Calculated properties

| formula | symmetry | case | functional | remark | result |
|---|---|---|---|---|---|
| Ta2Mo2C3 | C2/m | (010) facet, 6.2-Å-thick slab | PBEsol | - | average DOS within approximately ±0.2 eV of the Fermi level 0.689 states/eV per atom |
| Sr4Au2N | I4/mmm | - | PBEsol | without LO-TO splitting | maximum zone-center phonon frequency (no LO-TO splitting) 299 1/cm |
| KNaEuNbO5 | P4/nmm | (100) surface, 11.3 Å film | HSEsol | doubtful: it includes the strain energy of another functional's geometry | surface energy 0.79 J m⁻² |
| Pd2AuSi4 | R-3m | - | LDA | doubtful: it includes the strain energy of another functional's geometry | formation energy -0.27 eV/atom |
| Cu3In2 | P-3m1 | (0001) facet, 10.8-Å-thick slab | r2SCAN | - | workfunction 4.14 eV |
| Ti2GeN | R-3m | neutral missing titanium atom, vs. pure elements, 28 atoms/cell | r2SCAN | - | formation energy 1.85 eV |
| BaCaAs2 | P-62m | - | SCAN+rVV10 | doubtful: it includes the strain energy of another functional's geometry | E_mix (ref. CaAs and BaAs, both P-62m) 33.33 meV atom⁻¹ |
| In2Ga3AsSb4 | Imm2 | (100) facet, 6.6-Å-thick slab | PBEsol | - | surface energy 0.52 J m⁻² |
| NiAgF2 | R-3m | (11-20) facet, 8.7-Å-thick slab | HSE06 | - | net magnetic moment μ 0.47 μ_B/atom |
| GaInAs2 | Pmc21 | (110) surface, 3.6 Å film | PET-OMat-S (machine-learned potential) | - | surface energy 0.36 J m⁻² |
| MnCo4Ni4 | I4/mmm | (100) surface, 3.7 Å film | PBEsol | - | mean nearest-neighbour distance 2.331 Å; vertical distance between the film's topmost and bottommost nuclei 2.332 Å; shortest interatomic distance 2.245 Å |
| Mg12PtIn3 | P4/mmm | neutral In vacancy (site 1 of 2), 32-atom cell | r2SCAN | - | average displacement of first-nearest-neighbor atoms away from the defect site -0.002 Å; maximum host-atom displacement 0.024 Å |